Computed values

r²SCAN+SOC run on Ca6PdBi2 (P-62m), (10-10) facet, 7.2 Å thin film finished: WF = 2.9 eV
r2SCAN run on M-yttrium orthotantalate, C_O center (3-fold site), dopant: C, 12.5% (remark: doubtful: two programs disagree under PBEsol) finished: highest spin moment of any atom = 1.060 μ_B
r²SCAN-L run on NbPt2Pd6 (C2/m) (remark: doubtful: it includes the strain energy of another functional's geometry) finished: formation energy = -0.3 eV/atom
LDA run on Ca3Y (P4/nmm), (101) facet, 11.1 Å thin film finished: average DOS within approximately ±0.2 eV of the Fermi level = 1.528 states/eV per atom
HISS run on Sn2STe (Pmc21), (010) facet, 13.8 Å thin film finished: electron affinity χ = 4.1 eV
r²SCAN+rVV10+SOC run on CuSbSnS4 (Imma), neutral S interstitial, 28-atom cell finished: average DOS within approximately ±0.4 eV of the Fermi level = 0.108 states/eV per atom
HSE06 run on Zr6MoAg (C2/m), (100) surface, 9.3 Å film finished: average DOS within approximately ±0.2 eV of the Fermi level = 0.729 states/eV per atom
PBEsol run on HfPtSi (P21/m) finished: θD from the mean sound velocity = 366.6 K
PBEsol run on Na2ThF6 (P-31m), (11-20) surface, 11.3 Å film finished: electron affinity χ = 1.8 eV
HSE06 run on Rh4Sn5 (Fmmm), neutral Rh vacancy (site 3 of 3), 36-atom cell finished: average DOS within approximately ±0.4 eV of the Fermi level = 0.307 states/eV per atom
HSE06 run on Lu2GeSiO7 (Cm), neutral V_Lu center, 33-site supercell finished: calculated largest spacing between adjacent energy levels near the Fermi level = 3.853 eV, calculated ε(lowest unoccupied) − ε(highest occupied) = 1.891 eV, net spin magnetization integrated over the cell = 3 μ_B, highest spin moment of any atom = 0.736 μ_B
r²SCAN+D3(BJ) run on GeNO2 (Pm) finished: unit-cell parameter a = 4.933 Å, lattice parameter b = 2.974 Å, unit-cell edge length c = 8.122 Å
MACE-MPA-0 (machine-learned potential) run on K4AuCuP2 (C2/m) finished: polycrystalline shear modulus in the Voigt-Reuss-Hill approximation = 10.16 GPa, E_Hill = 26.32 GPa, ω_max(Γ) of the simulation cell = 328.7 cm-1, Voigt-Reuss-Hill Poisson ratio ν_VRH = 0.295, polycrystalline longitudinal elastic wave velocity vl = 3.088 km s⁻¹, transverse sound velocity vt of the polycrystalline aggregate = 1.665 km s⁻¹
PET-OMat-S (machine-learned potential) run on TiPt4 (Imma) finished: V/N = 16 A^3/atom
r2SCAN run on MnCo2Ge (Fm-3m), Cd substituting for Mn, 1 in 8 finished: substitution energy = 2.9 eV
HLE17 run on Mo2SSe3 (Pmm2) finished: calculated largest spacing between adjacent energy levels near the Fermi level = 0.812 eV, calculated ε(lowest unoccupied) − ε(highest occupied) = 0.812 eV
HSE06 run on D03 Fe3Ge (remark: doubtful: it includes the strain energy of another functional's geometry) finished: formation energy = 0.0 eV/atom
r2SCAN run on Au3Cu (Pm-3m), Hf_Au center, substitution level 1/24 finished: average DOS within approximately ±0.4 eV of the Fermi level = 0.333 states/eV per atom
r²SCAN+SOC run on Cs4TlBi3 (Pmm2), neutral Tl_Bi center (site 2 of 3), 32-atom host supercell, chemical potentials taken from the elemental phases finished: energy of formation = 1.2 eV
LDA run on RbAlS2 (C2), neutral S_i center, 32-atom host supercell, chemical potentials taken from the elemental phases (remark: doubtful: it includes the strain energy of another functional's geometry) finished: energy of formation = 0.1 eV
r²SCAN+SOC run on CaMgLa2 (P4mm), (110) surface, 5.2 Å film finished: average DOS within approximately ±0.2 eV of the Fermi level = 1.330 states/eV per atom
AM05 run on ZrSnS3Se (Imm2), neutral Se vacancy, 24-atom cell, from the pure elements (remark: doubtful: it includes the strain energy of another functional's geometry) finished: energy of formation = 1.4 eV
PBEsol run on BaSrZrTaO6 (F-43m) finished: V/N = 14 A^3/atom
MACE-MPA-0 (machine-learned potential) run on Nb2RuSi2 (C2/m), neutral V_Si center, 30-atom host supercell, chemical potentials taken from the elemental phases (remark: doubtful: it relaxed to a cell whose proportions differ from the given one's by over 8%) finished: energy of formation = 2.1 eV